| crystal | symmetry | case | theory | softest optical mode frequency at q = 0 (negative if unstable) [cm-1] |
|---|---|---|---|---|
| HfZr3S8 | Amm2 | - | MACE-MPA-0+D3(BJ) (machine-learned potential) | 50.12 |
| hcp gold | P63/mmc | biaxial ε_∥ = +1.6%, (11-20) plane | EAM (force field) | 37.20 |
| rutile SnO2 | P42/mnm | - | LAK | 128.8 |
| ScInBN3 | C2/m | - | PET-OMat-S (machine-learned potential) | -655.2 |